r²SCAN+U run on strontium cerium copper oxide (SrCeCu2O4) (space group P2/m) finished: magnetic moment = 0.00 μB per atom
phonons at Γ and the response to a field (r²SCAN+rVV10) run on BaSn3S4 (space group Pm) finished: zero-frequency dielectric constant ε(0) given to AMSET = 24.3, effective polar phonon energy = 25 meV
r²SCAN+rVV10 run on Ga2MgSiAs4 (100) surface (space group Pmn21) finished: surface energy σ = 0.76 J/m²
r²SCAN+U run on Ni3Hg2SbO8 (space group P43212), temperature: 300 (remark: without scattering by spins) finished: maximum directional κ_L at room temperature from the r2SCAN+U phonon Boltzmann transport equation = 2.01 W/(m K), orientation-averaged κ_ph at room temperature with all elements monoisotopic (Boltzmann transport, r2SCAN with a Hubbard U correction) = 1.88 W/(m K), r2SCAN+U phonon thermal conductivity in the a direction at room temperature from Boltzmann transport theory = 1.80 W/(m K), r2SCAN+U phonon thermal conductivity in the b direction at room temperature from the Boltzmann transport equation = 1.80 W/(m K), r²SCAN+U Boltzmann transport lattice thermal conductivity κ_lat along [001] at room temperature = 2.01 W/(m K)
HSE06 hybrid DFT run on LiSiC (space group P-3m1) finished: calculated electronic band gap = 0.00 eV
HSE06 hybrid DFT run on ZnMgGeO4 (space group Imma) finished: assured m*_DOS,e (HSE06) = 0.30 m0, min[E_CB2(k) − E_CB1(k)] for k near the CBM (HSE06, up to 5 eV) = 2.30 eV
DFT (PBEsol) run on Nb2Si3Sb (space group P4mm) finished: bulk elastic modulus = 161 GPa
r2SCAN meta-GGA run on CsAu4Ga4 (space group I4/m), (100) surface finished: E_vac − E_F = 2.69 eV